Relaxed structures from a DFT study of F on O's site next to Sc on Zr's site in ZrO2 (P21/c)

They can include metastable forms and reference structures, such as a clean host or a free molecule. Learned potentials proposed many of the starting structures, and made any amorphous part.

A periodic cell (FO95ScZr47, charge +1, net moment 1 μB), relaxed in HSE06:
144
Lattice="-4.2653 -10.3944 -5.2491 4.2653 -10.3944 5.2491 -11.1837 5.1972 5.2491" pbc="T T T"
Zr -3.372 -10.176 -3.747
O -4.94 -9.067 -2.758
O -4.476 -11.732 -2.499
O -4.477 -6.538 -2.515
O -7.744 -9.486 -1.865
O -2.608 -9.494 -1.851
O -2.598 -4.241 -1.851
O -2.615 -14.709 -1.828
Zr -6.047 -10.609 -1.531
Zr -6.067 -5.455 -1.544
Zr -3.805 -13.214 -1.087
Zr -8.966 -8.022 -1.1
Zr -3.802 -8.016 -1.106
O -2.108 -17.325 -0.829
O -7.25 -12.083 -0.792
O -2.103 -12.098 -0.79
O -12.401 -6.898 -0.789
O -7.258 -6.908 -0.788
O -2.104 -6.887 -0.779
O -0.181 -19.519 -0.117
O -5.376 -14.337 -0.117
O -0.231 -14.324 -0.123
O -10.531 -9.131 -0.12
O -5.367 -9.131 -0.127
O -0.221 -9.138 -0.119
O -10.523 -3.932 -0.117
O -5.388 -3.946 -0.139
O -0.252 -3.924 -0.117
O -4.916 -11.662 0.123
O -10.068 -6.463 0.122
O -4.923 -6.462 0.112
O -3.036 -3.471 0.732
O -3.047 -13.892 0.794
O -8.189 -8.706 0.775
O -3.032 -8.698 0.785
O -13.325 -3.502 0.79
O -8.195 -3.498 0.791
Zr -1.325 -18 1.071
Zr -6.49 -12.77 1.099
Zr -1.351 -12.778 1.085
Zr -11.64 -7.577 1.096
Zr -6.49 -7.576 1.098
Zr -1.338 -7.579 1.1
Zr -11.638 -2.377 1.105
Zr -6.508 -2.372 1.107
Zr -1.305 -2.405 1.155
Zr -4.254 -15.372 1.538
Zr 0.904 -15.37 1.515
Zr -9.393 -10.175 1.524
Zr -4.247 -10.174 1.523
Zr 0.903 -10.233 1.483
Zr -9.401 -4.981 1.531
Zr -4.245 -4.973 1.511
Zr 0.914 -4.98 1.523
Zr -4.251 0.207 1.527
O -2.554 -16.523 1.817
O -7.693 -11.301 1.842
O -2.522 -11.281 1.834
O -12.851 -6.097 1.827
O -7.696 -6.099 1.841
O -2.547 -6.087 1.828
O -7.701 -0.896 1.84
O -2.538 -0.917 1.815
O -5.816 -14.252 2.508
O -0.687 -14.261 2.504
O -10.97 -9.066 2.504
O -5.811 -9.056 2.499
O -0.605 -9.063 2.533
O -10.967 -3.862 2.509
O -5.816 -3.859 2.491
O -0.671 -3.849 2.51
O -5.824 1.329 2.509
O -5.362 -16.928 2.746
O -10.51 -11.731 2.741
O -5.354 -11.723 2.748
O -10.519 -6.533 2.74
O -5.354 -6.522 2.735
O -0.237 -6.506 2.748
O -5.368 -1.328 2.742
O -0.185 -11.725 2.754
O -10.519 -1.335 2.758
O -8.627 -14.689 3.406
O -3.488 -14.703 3.407
O -8.628 -9.488 3.399
O -3.48 -9.488 3.41
O 1.757 -9.438 3.41
O -8.647 -4.299 3.434
O -3.482 -4.272 3.381
O -8.648 0.89 3.42
Zr -6.931 -15.808 3.729
Zr -12.077 -10.609 3.715
Zr -6.927 -10.613 3.726
Zr -1.792 -10.607 3.724
Zr -12.092 -5.413 3.704
Zr -6.93 -5.413 3.72
Zr -1.814 -5.402 3.724
Zr -12.089 -0.211 3.725
Zr -6.944 -0.22 3.729
Zr 0.361 -13.262 4.131
Zr -9.833 -8.021 4.142
Zr -4.7 -8.009 4.146
Zr -4.694 -2.805 4.146
Zr -9.844 2.385 4.146
Zr -9.825 -13.211 4.154
Zr -4.693 -13.213 4.152
Zr 0.381 -7.927 4.188
Zr -9.848 -2.812 4.157
F 2.099 -11.992 4.441
O -8.133 -12.078 4.476
O -2.976 -12.101 4.456
O -8.144 -6.882 4.471
O -2.985 -6.894 4.462
O -8.138 -1.718 4.473
O -6.259 -9.129 5.124
O -1.129 -9.13 5.138
O -6.26 -3.925 5.123
O -10.968 -11.652 5.36
O -5.797 -11.66 5.376
O -0.647 -11.669 5.361
O -10.958 -6.47 5.359
O -5.804 -6.456 5.352
O -0.656 -6.472 5.372
O -10.953 -1.265 5.378
O -5.801 -1.263 5.366
O -11.008 3.9 5.359
O -9.077 -8.706 6.02
O -3.941 -8.689 6.042
O 1.23 -8.74 5.97
O -3.919 -3.5 6.017
O -9.092 1.707 6.042
O -9.086 -3.504 6.119
Zr -7.38 -7.561 6.354
Zr -2.246 -7.585 6.365
Zr -7.356 -2.378 6.356
Zr -5.145 -10.17 6.776
Zr -5.118 -4.981 6.761
O -8.588 -11.291 7.099
O -8.586 -6.126 7.131
O -3.411 -6.083 7.079
O -8.568 -0.886 7.074
O -6.684 -3.864 7.748
O -6.714 -9.061 7.757
O -6.183 -6.544 7.967
Sc -7.621 -5.381 8.91

A periodic cell (FO95ScZr47), relaxed in HSE06:
144
Lattice="-4.2653 -10.3944 -5.2491 4.2653 -10.3944 5.2491 -11.1837 5.1972 5.2491" pbc="T T T"
Zr -3.379 -10.178 -3.749
O -4.94 -9.073 -2.75
O -4.48 -11.74 -2.491
O -4.48 -6.541 -2.51
O -2.608 -14.699 -1.833
O -7.758 -9.51 -1.842
O -2.609 -9.494 -1.846
O -2.607 -4.256 -1.843
Zr -6.048 -10.612 -1.528
Zr -6.071 -5.45 -1.539
Zr -3.801 -13.217 -1.083
Zr -8.967 -8.025 -1.1
Zr -3.805 -8.019 -1.103
O -2.093 -17.296 -0.795
O -7.247 -12.096 -0.798
O -2.105 -12.09 -0.784
O -12.414 -6.885 -0.784
O -7.257 -6.917 -0.792
O -2.109 -6.886 -0.785
O -0.199 -19.498 -0.114
O -5.375 -14.332 -0.122
O -0.233 -14.319 -0.119
O -10.536 -9.129 -0.12
O -5.378 -9.133 -0.125
O -0.228 -9.121 -0.125
O -10.523 -3.932 -0.121
O -5.394 -3.947 -0.133
O -0.256 -3.92 -0.118
O -4.923 -11.66 0.126
O -10.074 -6.465 0.121
O -4.925 -6.462 0.118
O -3.043 -3.476 0.747
O -3.046 -13.891 0.794
O -8.197 -8.699 0.783
O -3.048 -8.693 0.787
O -13.328 -3.506 0.787
O -8.197 -3.494 0.79
Zr -1.329 -17.985 1.083
Zr -6.495 -12.775 1.099
Zr -1.342 -12.765 1.091
Zr -11.651 -7.573 1.099
Zr -6.491 -7.578 1.099
Zr -1.335 -7.583 1.097
Zr -11.64 -2.375 1.101
Zr -6.505 -2.369 1.109
Zr -1.303 -2.409 1.155
Zr -4.254 -15.379 1.525
Zr 0.904 -15.367 1.517
Zr -9.401 -10.173 1.529
Zr -4.252 -10.175 1.526
Zr 0.928 -10.18 1.545
Zr -9.402 -4.979 1.524
Zr -4.235 -4.977 1.523
Zr 0.913 -4.984 1.522
Zr -4.245 0.214 1.522
O -2.547 -16.498 1.83
O -7.696 -11.295 1.839
O -2.544 -11.288 1.835
O -12.855 -6.097 1.836
O -7.694 -6.097 1.832
O -2.538 -6.091 1.834
O -7.701 -0.89 1.836
O -2.531 -0.909 1.803
O -5.818 -14.255 2.502
O -0.69 -14.272 2.507
O -10.972 -9.055 2.505
O -5.82 -9.057 2.502
O -0.679 -9.07 2.501
O -10.967 -3.86 2.503
O -5.81 -3.861 2.493
O -0.667 -3.862 2.51
O -5.821 1.333 2.504
O -5.361 -16.929 2.749
O -10.511 -11.721 2.745
O -5.363 -11.726 2.749
O -10.519 -6.524 2.744
O -5.358 -6.527 2.739
O -0.212 -6.537 2.745
O -5.37 -1.33 2.743
O -0.219 -11.754 2.753
O -10.52 -1.327 2.75
O -8.626 -14.683 3.405
O -3.496 -14.705 3.417
O -8.637 -9.488 3.408
O -3.493 -9.499 3.415
O 1.649 -9.506 3.419
O -8.635 -4.294 3.406
O -3.476 -4.29 3.396
O -8.651 0.911 3.415
Zr -6.933 -15.809 3.723
Zr -12.078 -10.612 3.726
Zr -6.934 -10.611 3.727
Zr -1.787 -10.608 3.72
Zr -12.086 -5.408 3.721
Zr -6.931 -5.415 3.718
Zr -1.782 -5.431 3.73
Zr -12.088 -0.213 3.726
Zr -6.946 -0.21 3.723
Zr 0.354 -13.267 4.133
Zr -4.692 -13.212 4.15
Zr 0.473 -8.035 4.144
Zr -9.842 -2.819 4.149
Zr -4.69 -2.817 4.146
Zr -9.868 2.413 4.143
Zr -9.837 -13.213 4.152
Zr -9.84 -8.008 4.152
Zr -4.699 -8.014 4.152
F 2.126 -12.076 4.426
O -8.135 -12.083 4.472
O -2.978 -12.101 4.46
O -8.139 -6.885 4.463
O -2.988 -6.9 4.458
O -8.138 -1.696 4.459
O -6.262 -9.13 5.129
O -1.111 -9.142 5.131
O -6.26 -3.93 5.12
O -5.801 -11.658 5.375
O -0.645 -11.676 5.365
O -10.948 -11.643 5.366
O -10.958 -6.457 5.372
O -5.804 -6.458 5.357
O -0.66 -6.465 5.373
O -10.955 -1.257 5.368
O -5.803 -1.262 5.367
O -11.021 3.911 5.375
O -9.079 -8.699 6.028
O -3.933 -8.691 6.036
O 1.217 -8.692 6.042
O -9.073 -3.498 6.035
O -3.927 -3.498 6.025
O -9.098 1.709 6.038
Zr -2.223 -7.579 6.349
Zr -7.366 -2.377 6.343
Zr -7.379 -7.552 6.362
Zr -5.144 -10.162 6.779
Zr -5.133 -4.987 6.776
O -8.586 -11.29 7.096
O -8.59 -6.121 7.106
O -3.415 -6.09 7.081
O -8.572 -0.893 7.08
O -6.687 -3.847 7.743
O -6.72 -9.052 7.759
O -6.213 -6.523 7.974
Sc -7.756 -5.303 8.894

A periodic cell (FO95ScZr47, charge +1, net moment 1 μB), relaxed in DD-r2SCAN (20.6% exact exchange):
144
Lattice="-4.2734 -10.3983 -5.2344 4.2734 -10.3983 5.2344 -11.1317 5.1992 5.2344" pbc="T T T"
Zr -3.38 -10.184 -3.735
O -4.945 -9.066 -2.741
O -4.465 -11.737 -2.498
O -4.466 -6.539 -2.513
O -2.637 -14.749 -1.792
O -7.753 -9.524 -1.825
O -2.627 -9.522 -1.823
O -2.612 -4.26 -1.828
Zr -6.034 -10.607 -1.524
Zr -6.054 -5.448 -1.541
Zr -3.8 -13.212 -1.083
Zr -8.947 -8.018 -1.095
Zr -3.798 -8.011 -1.101
O -2.076 -17.389 -0.87
O -7.211 -12.118 -0.813
O -2.079 -12.13 -0.813
O -12.348 -6.928 -0.81
O -7.218 -6.938 -0.814
O -2.084 -6.911 -0.797
O -0.193 -19.532 -0.109
O -5.369 -14.341 -0.109
O -0.24 -14.331 -0.116
O -10.511 -9.136 -0.111
O -5.36 -9.135 -0.118
O -0.231 -9.14 -0.115
O -10.502 -3.934 -0.11
O -5.38 -3.946 -0.132
O -0.261 -3.925 -0.111
O -4.893 -11.661 0.116
O -10.032 -6.462 0.115
O -4.901 -6.46 0.106
O -3.038 -3.45 0.75
O -3.057 -13.861 0.817
O -8.184 -8.678 0.799
O -3.038 -8.673 0.806
O -13.307 -3.474 0.811
O -8.187 -3.471 0.81
Zr -1.319 -18.014 1.071
Zr -6.465 -12.779 1.096
Zr -1.34 -12.784 1.082
Zr -11.602 -7.584 1.095
Zr -6.466 -7.583 1.094
Zr -1.327 -7.585 1.098
Zr -11.601 -2.382 1.1
Zr -6.482 -2.375 1.104
Zr -1.297 -2.407 1.151
Zr -4.237 -15.379 1.533
Zr 0.904 -15.38 1.51
Zr -9.363 -10.184 1.52
Zr -4.23 -10.181 1.519
Zr 0.911 -10.236 1.473
Zr -9.37 -4.986 1.525
Zr -4.229 -4.979 1.508
Zr 0.915 -4.986 1.52
Zr -4.235 0.207 1.528
O -2.513 -16.486 1.78
O -7.644 -11.275 1.812
O -2.485 -11.254 1.806
O -12.788 -6.07 1.798
O -7.647 -6.073 1.811
O -2.513 -6.063 1.803
O -7.653 -0.869 1.812
O -2.504 -0.887 1.787
O -5.799 -14.253 2.509
O -0.682 -14.259 2.504
O -10.94 -9.068 2.505
O -5.792 -9.055 2.499
O -0.593 -9.062 2.531
O -10.934 -3.86 2.507
O -5.797 -3.856 2.49
O -0.667 -3.847 2.511
O -5.807 1.335 2.511
O -5.328 -16.934 2.732
O -10.462 -11.738 2.727
O -5.319 -11.728 2.734
O -0.16 -11.726 2.743
O -10.471 -6.537 2.725
O -5.32 -6.526 2.721
O -0.218 -6.511 2.737
O -10.471 -1.336 2.743
O -5.335 -1.33 2.73
O -8.613 -14.721 3.421
O -3.484 -14.733 3.421
O -8.61 -9.517 3.411
O -3.474 -9.516 3.423
O -8.626 -4.325 3.442
O -3.479 -4.3 3.395
O -8.63 0.863 3.435
O 1.735 -9.497 3.456
Zr -6.896 -15.807 3.719
Zr -12.028 -10.611 3.704
Zr -6.892 -10.611 3.714
Zr -1.768 -10.604 3.713
Zr -12.041 -5.408 3.693
Zr -6.895 -5.408 3.709
Zr -1.792 -5.397 3.714
Zr -12.038 -0.205 3.714
Zr -6.908 -0.214 3.72
Zr 0.376 -13.259 4.122
Zr -9.788 -13.211 4.142
Zr -4.665 -13.21 4.141
Zr -9.791 -8.019 4.13
Zr -4.671 -8.006 4.135
Zr -9.803 -2.808 4.144
Zr -4.667 -2.8 4.136
Zr -9.8 2.389 4.135
Zr 0.392 -7.923 4.18
O -8.076 -12.109 4.439
O -2.929 -12.13 4.42
F 2.133 -12.024 4.41
O -8.086 -6.908 4.436
O -2.94 -6.922 4.428
O -8.079 -1.742 4.437
O -6.229 -9.134 5.116
O -1.113 -9.136 5.129
O -6.23 -3.929 5.115
O -10.913 -11.653 5.337
O -0.614 -11.668 5.342
O -10.897 -6.465 5.337
O -5.76 -6.455 5.332
O -5.757 -1.261 5.345
O -10.947 3.903 5.337
O -5.754 -11.661 5.353
O -0.628 -6.466 5.351
O -10.894 -1.261 5.357
O -9.046 -8.684 6.022
O -3.926 -8.664 6.049
O 1.213 -8.688 6.009
O -3.905 -3.473 6.025
O -9.056 -3.479 6.112
O -9.064 1.737 6.052
Zr -7.332 -7.57 6.335
Zr -2.215 -7.59 6.349
Zr -7.313 -2.385 6.337
Zr -5.082 -4.985 6.744
Zr -5.106 -10.179 6.757
O -3.356 -6.057 7.038
O -8.497 -0.856 7.029
O -8.52 -11.27 7.058
O -8.516 -6.104 7.093
O -6.672 -9.061 7.74
O -6.649 -3.864 7.734
O -6.128 -6.551 7.941
Sc -7.559 -5.389 8.894

A periodic cell (FO95ScZr47), relaxed in DD-r2SCAN (20.6% exact exchange):
144
Lattice="-4.2734 -10.3983 -5.2344 4.2734 -10.3983 5.2344 -11.1317 5.1992 5.2344" pbc="T T T"
Zr -3.385 -10.186 -3.737
O -4.943 -9.073 -2.734
O -4.468 -11.745 -2.491
O -4.467 -6.544 -2.507
O -2.625 -14.73 -1.805
O -7.759 -9.538 -1.814
O -2.626 -9.522 -1.818
O -2.619 -4.277 -1.82
Zr -6.034 -10.611 -1.522
Zr -6.057 -5.446 -1.533
Zr -3.795 -13.216 -1.08
Zr -8.946 -8.023 -1.096
Zr -3.799 -8.016 -1.099
O -2.071 -17.328 -0.814
O -7.21 -12.126 -0.816
O -2.083 -12.119 -0.802
O -12.362 -6.913 -0.802
O -7.219 -6.945 -0.811
O -2.088 -6.911 -0.802
O -0.207 -19.509 -0.107
O -5.367 -14.34 -0.114
O -0.239 -14.327 -0.111
O -10.513 -9.134 -0.112
O -5.37 -9.138 -0.117
O -0.234 -9.126 -0.117
O -10.5 -3.935 -0.114
O -5.384 -3.948 -0.124
O -0.263 -3.922 -0.112
O -4.899 -11.661 0.119
O -10.036 -6.465 0.115
O -4.902 -6.461 0.113
O -3.052 -13.87 0.814
O -8.188 -8.677 0.803
O -3.053 -8.67 0.807
O -13.306 -3.483 0.807
O -8.188 -3.469 0.811
O -3.044 -3.456 0.762
Zr -1.319 -17.997 1.082
Zr -6.47 -12.785 1.097
Zr -1.331 -12.775 1.089
Zr -11.612 -7.58 1.097
Zr -6.466 -7.586 1.097
Zr -1.324 -7.591 1.096
Zr -11.601 -2.382 1.098
Zr -6.48 -2.375 1.107
Zr -1.294 -2.413 1.151
Zr -4.236 -15.389 1.521
Zr 0.906 -15.378 1.513
Zr -9.369 -10.182 1.525
Zr -4.234 -10.184 1.522
Zr 0.931 -10.19 1.544
Zr -9.37 -4.986 1.521
Zr -4.218 -4.984 1.521
Zr 0.915 -4.991 1.519
Zr -4.228 0.21 1.519
O -2.513 -16.477 1.805
O -7.647 -11.274 1.812
O -2.51 -11.267 1.81
O -12.793 -6.074 1.81
O -7.646 -6.074 1.805
O -2.504 -6.069 1.809
O -7.653 -0.865 1.81
O -2.5 -0.885 1.778
O -5.798 -14.258 2.503
O -0.685 -14.275 2.508
O -10.938 -9.056 2.505
O -5.8 -9.057 2.502
O -0.673 -9.071 2.502
O -10.933 -3.86 2.504
O -5.791 -3.86 2.493
O -0.662 -3.861 2.51
O -5.801 1.336 2.504
O -5.326 -16.937 2.735
O -0.199 -11.76 2.74
O -10.462 -11.727 2.732
O -5.329 -11.732 2.736
O -10.47 -6.529 2.731
O -5.323 -6.531 2.726
O -0.192 -6.541 2.732
O -10.471 -1.33 2.737
O -5.336 -1.333 2.73
O -8.605 -14.713 3.418
O -3.49 -14.735 3.43
O -8.616 -9.516 3.419
O -3.487 -9.528 3.428
O 1.64 -9.541 3.437
O -8.614 -4.32 3.419
O -3.469 -4.315 3.407
O -8.63 0.886 3.428
Zr -6.896 -15.81 3.713
Zr -12.027 -10.61 3.716
Zr -6.898 -10.61 3.718
Zr -1.765 -10.606 3.711
Zr -12.035 -5.404 3.712
Zr -6.894 -5.411 3.709
Zr -1.759 -5.428 3.72
Zr -12.036 -0.208 3.716
Zr -6.909 -0.206 3.715
Zr 0.369 -13.266 4.123
Zr -9.796 -13.214 4.141
Zr -4.663 -13.211 4.139
Zr -9.796 -8.006 4.141
Zr -4.67 -8.012 4.141
Zr 0.488 -8.034 4.134
Zr -9.798 -2.815 4.139
Zr -4.662 -2.812 4.136
Zr -9.823 2.418 4.132
O -8.077 -12.112 4.439
O -2.933 -12.131 4.426
F 2.158 -12.106 4.394
O -8.08 -6.912 4.43
O -2.944 -6.926 4.425
O -8.078 -1.723 4.426
O -6.23 -9.135 5.122
O -1.095 -9.146 5.124
O -6.23 -3.934 5.113
O -0.614 -11.677 5.345
O -10.888 -11.646 5.346
O -5.759 -6.458 5.338
O -10.894 -1.254 5.348
O -5.757 -1.26 5.347
O -5.755 -11.66 5.354
O -10.898 -6.457 5.352
O -0.628 -6.465 5.352
O -10.963 3.916 5.353
O -9.046 -8.679 6.03
O -3.915 -8.669 6.042
O 1.218 -8.668 6.049
O -9.042 -3.475 6.042
O -3.91 -3.474 6.031
O -9.067 1.736 6.045
Zr -7.33 -7.561 6.345
Zr -2.19 -7.586 6.332
Zr -7.318 -2.384 6.328
Zr -5.104 -10.171 6.761
Zr -5.094 -4.993 6.76
O -3.36 -6.068 7.041
O -8.502 -0.868 7.04
O -8.516 -11.271 7.057
O -8.521 -6.102 7.069
O -6.676 -9.054 7.743
O -6.646 -3.847 7.729
O -6.159 -6.529 7.949
Sc -7.701 -5.307 8.878

A periodic cell (FO95ScZr47), relaxed in r2SCAN:
144
Lattice="-4.2817 -10.4501 -5.2588 4.2817 -10.4501 5.2588 -11.1779 5.2251 5.2588" pbc="T T T"
Zr -3.395 -10.233 -3.757
O -4.961 -9.117 -2.749
O -4.476 -11.804 -2.501
O -4.476 -6.578 -2.518
O -2.632 -14.806 -1.809
O -7.784 -9.588 -1.819
O -2.633 -9.573 -1.822
O -2.627 -4.302 -1.823
Zr -6.052 -10.668 -1.527
Zr -6.075 -5.478 -1.538
Zr -3.809 -13.287 -1.087
Zr -8.978 -8.067 -1.103
Zr -3.813 -8.061 -1.106
O -2.077 -17.417 -0.822
O -7.235 -12.189 -0.824
O -2.089 -12.182 -0.811
O -12.404 -6.951 -0.81
O -7.244 -6.983 -0.819
O -2.094 -6.949 -0.811
O -0.211 -19.607 -0.11
O -5.39 -14.412 -0.116
O -0.244 -14.399 -0.113
O -10.554 -9.18 -0.114
O -5.392 -9.184 -0.119
O -0.238 -9.172 -0.118
O -10.541 -3.956 -0.115
O -5.407 -3.969 -0.126
O -0.266 -3.942 -0.114
O -4.914 -11.719 0.121
O -10.068 -6.497 0.117
O -4.916 -6.493 0.115
O -3.064 -13.936 0.822
O -8.218 -8.717 0.812
O -3.064 -8.71 0.816
O -13.355 -3.496 0.816
O -8.218 -3.484 0.819
O -3.056 -3.471 0.771
Zr -1.323 -18.082 1.089
Zr -6.492 -12.844 1.104
Zr -1.335 -12.834 1.097
Zr -11.652 -7.613 1.105
Zr -6.488 -7.619 1.104
Zr -1.328 -7.624 1.103
Zr -11.642 -2.388 1.106
Zr -6.502 -2.382 1.114
Zr -1.298 -2.42 1.157
Zr -4.255 -15.461 1.526
Zr 0.906 -15.449 1.519
Zr -9.406 -10.228 1.53
Zr -4.253 -10.23 1.527
Zr 0.93 -10.235 1.549
Zr -9.407 -5.006 1.526
Zr -4.236 -5.003 1.525
Zr 0.915 -5.01 1.524
Zr -4.246 0.214 1.524
O -2.524 -16.557 1.808
O -7.677 -11.327 1.816
O -2.521 -11.32 1.813
O -12.84 -6.101 1.813
O -7.676 -6.101 1.809
O -2.516 -6.097 1.813
O -7.683 -0.867 1.814
O -2.511 -0.887 1.783
O -5.825 -14.328 2.513
O -0.695 -14.346 2.517
O -10.984 -9.1 2.516
O -5.827 -9.102 2.513
O -0.68 -9.115 2.513
O -10.979 -3.878 2.514
O -5.818 -3.878 2.504
O -0.671 -3.879 2.521
O -5.828 1.343 2.514
O -5.346 -17.023 2.749
O -10.5 -11.788 2.745
O -5.348 -11.792 2.75
O -10.507 -6.562 2.745
O -5.342 -6.565 2.74
O -0.193 -6.575 2.746
O -5.355 -1.34 2.745
O -0.199 -11.819 2.753
O -10.509 -1.338 2.751
O -8.641 -14.79 3.439
O -8.651 -9.567 3.441
O -3.504 -9.578 3.449
O -8.65 -4.345 3.44
O -3.486 -4.34 3.429
O -8.666 0.888 3.449
O -3.507 -14.811 3.45
O 1.644 -9.591 3.456
Zr -6.924 -15.894 3.733
Zr -12.072 -10.668 3.735
Zr -6.925 -10.668 3.737
Zr -1.774 -10.664 3.731
Zr -1.768 -5.46 3.74
Zr -12.081 -5.436 3.732
Zr -6.922 -5.443 3.728
Zr -12.082 -0.214 3.735
Zr -6.937 -0.211 3.734
Zr 0.363 -13.336 4.14
Zr -9.865 2.426 4.149
Zr -9.838 -13.284 4.158
Zr -4.687 -13.282 4.156
Zr -9.838 -8.05 4.158
Zr -4.693 -8.057 4.158
Zr 0.483 -8.079 4.151
Zr -9.84 -2.833 4.156
Zr -4.685 -2.831 4.153
O -2.949 -12.194 4.442
F 2.161 -12.17 4.408
O -2.96 -6.964 4.442
O -8.114 -6.95 4.446
O -8.112 -1.735 4.442
O -8.111 -12.176 4.455
O -6.263 -9.181 5.144
O -1.109 -9.193 5.146
O -6.262 -3.955 5.136
O -10.93 -11.703 5.372
O -5.779 -11.717 5.38
O -0.62 -11.735 5.371
O -10.94 -6.488 5.378
O -5.782 -6.49 5.364
O -0.634 -6.497 5.378
O -10.936 -1.26 5.374
O -5.782 -1.265 5.373
O -11.007 3.938 5.377
O -9.086 -8.718 6.064
O -3.937 -8.709 6.075
O 1.216 -8.709 6.081
O -9.082 -3.489 6.075
O -3.932 -3.488 6.064
O -9.107 1.748 6.078
Zr -7.362 -7.594 6.376
Zr -2.204 -7.62 6.364
Zr -7.351 -2.39 6.359
Zr -5.133 -10.217 6.79
Zr -5.123 -5.013 6.789
O -8.555 -11.324 7.085
O -8.558 -6.127 7.097
O -3.382 -6.095 7.069
O -8.541 -0.869 7.068
O -6.713 -9.098 7.778
O -6.684 -3.867 7.765
O -6.189 -6.562 7.988
Sc -7.737 -5.336 8.92

A periodic cell (FO95ScZr47, charge +1, net moment 1 μB), relaxed in HSEsol:
144
Lattice="-4.2413 -10.3586 -5.1965 4.2413 -10.3586 5.1965 -11.0873 5.1793 5.1965" pbc="T T T"
Zr -3.357 -10.144 -3.707
O -4.917 -9.031 -2.714
O -4.434 -11.694 -2.486
O -4.437 -6.517 -2.503
O -2.626 -14.708 -1.767
O -7.716 -9.498 -1.802
O -2.616 -9.499 -1.798
O -2.601 -4.256 -1.804
Zr -5.998 -10.571 -1.514
Zr -6.017 -5.43 -1.531
Zr -3.781 -13.165 -1.073
Zr -8.903 -7.99 -1.086
Zr -3.78 -7.985 -1.092
O -2.056 -17.338 -0.877
O -7.168 -12.084 -0.817
O -2.06 -12.097 -0.818
O -12.279 -6.915 -0.815
O -7.175 -6.924 -0.819
O -2.067 -6.897 -0.802
O -0.195 -19.458 -0.103
O -5.344 -14.288 -0.101
O -0.24 -14.277 -0.109
O -10.46 -9.103 -0.103
O -5.336 -9.102 -0.11
O -0.231 -9.105 -0.106
O -10.452 -3.921 -0.102
O -5.356 -3.933 -0.123
O -0.262 -3.911 -0.103
O -4.867 -11.615 0.108
O -9.98 -6.436 0.107
O -4.874 -6.434 0.098
O -3.048 -13.797 0.822
O -8.151 -8.631 0.804
O -3.032 -8.628 0.811
O -13.25 -3.448 0.817
O -8.155 -3.446 0.815
O -3.03 -3.428 0.755
Zr -1.309 -17.943 1.063
Zr -6.432 -12.727 1.087
Zr -1.331 -12.731 1.074
Zr -11.544 -7.553 1.085
Zr -6.432 -7.551 1.085
Zr -1.321 -7.554 1.088
Zr -11.542 -2.37 1.091
Zr -6.45 -2.364 1.095
Zr -1.289 -2.394 1.142
Zr -4.222 -15.318 1.522
Zr 0.893 -15.317 1.5
Zr 0.9 -10.188 1.468
Zr -9.322 -10.141 1.511
Zr -4.216 -10.14 1.51
Zr -9.33 -4.964 1.515
Zr -4.214 -4.958 1.499
Zr 0.902 -4.964 1.51
Zr -4.222 0.208 1.519
O -2.5 -16.415 1.754
O -7.603 -11.219 1.789
O -2.473 -11.2 1.782
O -12.721 -6.034 1.774
O -7.607 -6.037 1.787
O -2.498 -6.029 1.78
O -7.613 -0.852 1.788
O -2.492 -0.874 1.767
O -5.777 -14.198 2.498
O -0.688 -14.206 2.491
O -10.893 -9.032 2.494
O -5.772 -9.019 2.488
O -0.605 -9.03 2.519
O -10.887 -3.843 2.496
O -5.775 -3.84 2.48
O -0.67 -3.832 2.501
O -5.786 1.331 2.499
O -5.304 -16.872 2.705
O -10.412 -11.692 2.701
O -5.297 -11.686 2.707
O -0.165 -11.685 2.717
O -10.422 -6.514 2.699
O -5.297 -6.503 2.695
O -0.219 -6.49 2.708
O -10.423 -1.331 2.715
O -5.313 -1.326 2.704
O -8.582 -14.678 3.408
O -3.48 -14.69 3.407
O -8.58 -9.492 3.399
O -3.472 -9.494 3.41
O 1.718 -9.448 3.422
O -8.596 -4.32 3.427
O -3.474 -4.297 3.383
O -8.602 0.849 3.421
Zr -6.865 -15.75 3.69
Zr -11.971 -10.571 3.674
Zr -6.862 -10.572 3.686
Zr -1.766 -10.568 3.686
Zr -11.985 -5.39 3.667
Zr -6.865 -5.39 3.68
Zr -1.784 -5.382 3.686
Zr -11.983 -0.207 3.686
Zr -6.879 -0.215 3.691
Zr -9.75 -13.164 4.113
Zr -4.654 -13.164 4.112
Zr 0.362 -13.21 4.095
Zr -9.754 -7.99 4.103
Zr -4.66 -7.979 4.107
Zr 0.382 -7.906 4.145
Zr -9.767 -2.799 4.113
Zr -4.655 -2.793 4.107
Zr -9.765 2.38 4.107
O -8.039 -12.076 4.396
O -2.919 -12.098 4.377
F 2.115 -11.989 4.371
O -8.049 -6.892 4.394
O -2.928 -6.91 4.385
O -8.042 -1.747 4.394
O -6.212 -9.099 5.087
O -1.119 -9.105 5.099
O -6.211 -3.915 5.085
O -10.868 -11.607 5.291
O -5.733 -11.614 5.307
O -0.622 -11.623 5.298
O -10.853 -6.438 5.292
O -5.739 -6.429 5.287
O -0.634 -6.44 5.306
O -10.848 -1.254 5.31
O -5.737 -1.254 5.3
O -10.904 3.891 5.292
O -9.019 -8.637 5.991
O -3.924 -8.619 6.016
O 1.194 -8.648 5.971
O -3.905 -3.446 5.994
O -9.039 1.744 6.02
O -9.025 -3.455 6.073
Zr -2.212 -7.558 6.3
Zr -7.305 -7.536 6.288
Zr -7.284 -2.371 6.29
Zr -5.098 -10.137 6.71
Zr -5.074 -4.963 6.697
O -8.486 -11.215 6.996
O -8.487 -6.069 7.035
O -3.348 -6.022 6.976
O -8.464 -0.842 6.967
O -6.658 -9.023 7.692
O -6.63 -3.845 7.684
O -6.117 -6.524 7.878
Sc -7.549 -5.362 8.825
